| Crystal | Symmetry | Functional | Result |
|---|---|---|---|
| C20H18N4O15P2V4 | P-1 | r2SCAN+rVV10 | C 2p orbital occupancy per atom 2.6; DOS-weighted average of E − E_VBM over occupied C 2p states -5.66 eV; P 3p orbital occupancy per atom 1.1; DOS-weighted average of E − E_VBM over occupied P 3p states -7.29 eV; O 2p orbital occupancy per atom 4.9; DOS-weighted average of E − E_VBM over occupied O 2p states -4.55 eV |
| Ba2RuOsO6 | R-3m | DFT (r2SCAN) | Ba 5p orbital occupancy per atom 5.9; band center ε_5p − E_F of occupied Ba states -12.72 eV; Ru 4d orbital occupancy per atom 6.3; band center ε_4d − E_F of occupied Ru states -3.02 eV; Os 5d orbital occupancy per atom 5.4; band center ε_5d − E_F of occupied Os states -5.14 eV |